CuMg5, thin film exposing the (10-10) face, ~9 Å thick ({11-20} of the parent hexagonal lattice), outermost Mg replaced by Zn by TM (remark: doubtful) → average DOS within approximately ±0.2 eV of the Fermi level 0.434 states/eV per atom
Sc2AuGa3 [P3m1] by PBEsol → average DOS within approximately ±0.2 eV of the Fermi level 0.281 states/eV per atom, G_Hill 57.11 GPa, Young's modulus (Voigt–Reuss–Hill average) 143.4 GPa, single-crystal elastic constant C11 189.2 GPa, single-crystal elastic constant C12 92.14 GPa, single-crystal elastic constant C13 51.54 GPa
TiNbMo5 [Fmm2] by r²SCAN → average DOS within approximately ±0.2 eV of the Fermi level 0.799 states/eV per atom
Mo3V3Si2 [No. 155], (10-10) surface, film thickness 3.9 Å by r²SCAN → average DOS within approximately ±0.2 eV of the Fermi level 0.969 states/eV per atom
Al4RhLa2Ge2 [No. 139] by N12 → average DOS within approximately ±0.2 eV of the Fermi level 0.513 states/eV per atom
Ir2TiScLa [No. 119], (100) surface, film thickness 8.5 Å by HSE06 → average DOS within approximately ±0.2 eV of the Fermi level 0.711 states/eV per atom
AuAg2S2 [I4/mmm], (101) surface, 7.2 Å film by r2SCAN+SOC → average DOS within approximately ±0.2 eV of the Fermi level 0.508 states/eV per atom
Co4WTi5 [No. 123] by r²SCAN → average DOS within approximately ±0.2 eV of the Fermi level 0.971 states/eV per atom
Y5Ir4Ni [P4/mmm], (110) surface, 9.4 Å film by HISS → average DOS within approximately ±0.2 eV of the Fermi level 0.449 states/eV per atom
Cu3Pt4 [No. 139], (100) surface, film thickness 4.1 Å by HSE06 → average DOS within approximately ±0.2 eV of the Fermi level 0.622 states/eV per atom
Al6Ni5Pt [No. 65], (010) surface, film thickness 12.3 Å by HSE06 → average DOS within approximately ±0.2 eV of the Fermi level 0.321 states/eV per atom
HfMoAs [P-62m] by PBEsol → average DOS within approximately ±0.2 eV of the Fermi level 0.382 states/eV per atom, G_Hill 108.1 GPa, Young's modulus (Voigt–Reuss–Hill average) 274.9 GPa, single-crystal elastic constant C11 337.8 GPa, single-crystal elastic constant C12 146.9 GPa, single-crystal elastic constant C13 131.9 GPa
Ag3Mg [No. 194], (0001) surface, film thickness 7.1 Å by r²SCAN → average DOS within approximately ±0.2 eV of the Fermi level 0.391 states/eV per atom
Rh5Ta4, thin film exposing the (100) face, ≈8-Å-thick layer, film plane {110} in the underlying cubic frame by HSE06 → average DOS within approximately ±0.2 eV of the Fermi level 0.636 states/eV per atom
Ga3Ni2Ru [No. 123], (110) surface, film thickness 8.5 Å by HSE06 → average DOS within approximately ±0.2 eV of the Fermi level 0.281 states/eV per atom
Nb2Rh5Pt5 [C2/m], (100) surface, 15.6 Å film by HISS → average DOS within approximately ±0.2 eV of the Fermi level 0.612 states/eV per atom
Sn6AuPt2 [No. 162], (10-10) surface, film thickness 17.3 Å by r²SCAN → average DOS within approximately ±0.2 eV of the Fermi level 0.440 states/eV per atom
Ni3Sr2 [No. 164] by r²SCAN → average DOS within approximately ±0.2 eV of the Fermi level 0.804 states/eV per atom
Nb3TaTi2 [No. 2], (001) surface, film thickness 13.8 Å by r2SCAN-L → average DOS within approximately ±0.2 eV of the Fermi level 1.542 states/eV per atom
BaGa3Al [I4mm], (100) surface, 9.1 Å film by WC → average DOS within approximately ±0.2 eV of the Fermi level 0.548 states/eV per atom
AlRuZr [No. 189], (10-10) surface, film thickness 14.7 Å by MS-B86bl → average DOS within approximately ±0.2 eV of the Fermi level 0.654 states/eV per atom
Ta4SiSe8 [No. 216], (001) surface, film thickness 5.2 Å by rVV10 → average DOS within approximately ±0.2 eV of the Fermi level 0.631 states/eV per atom
GaLa3O [No. 123] by LDA → average DOS within approximately ±0.2 eV of the Fermi level 0.974 states/eV per atom
GaRuMg [No. 38] by HISS → average DOS within approximately ±0.2 eV of the Fermi level 0.251 states/eV per atom
W5Nb2Ta3 [No. 10], (110) surface, film thickness 7.1 Å by HSE06 (remark: doubtful) → average DOS within approximately ±0.2 eV of the Fermi level 0.664 states/eV per atom
YPtP [P-6m2], (11-20) surface, 8.2 Å film by WC → average DOS within approximately ±0.2 eV of the Fermi level 0.375 states/eV per atom
In4PdY5 [No. 123], (101) surface, film thickness 6.9 Å by HSEsol → average DOS within approximately ±0.2 eV of the Fermi level 0.562 states/eV per atom
SrPtPdO6 [P312], (11-20) surface, 7.8 Å film by r2SCAN+rVV10 → average DOS within approximately ±0.2 eV of the Fermi level 0.908 states/eV per atom
CuYAs2 [No. 139], (100) surface, film thickness 7.7 Å by r²SCAN → average DOS within approximately ±0.2 eV of the Fermi level 0.340 states/eV per atom
Fe7Mn [No. 139], (100) surface, film thickness 7.9 Å by HSE06 → average DOS within approximately ±0.2 eV of the Fermi level 0.402 states/eV per atom, spin polarisation of the electronic states near the Fermi level -65.05 %, maximum site-projected spin moment 3.864 Bohr magnetons
AsTe2, (0001) film, about 11 Å thick by r²SCAN → average DOS within approximately ±0.2 eV of the Fermi level 0.978 states/eV per atom
Pd2La2SiAs [No. 187], (11-20) surface, film thickness 6.4 Å by PBEsol → average DOS within approximately ±0.2 eV of the Fermi level 0.843 states/eV per atom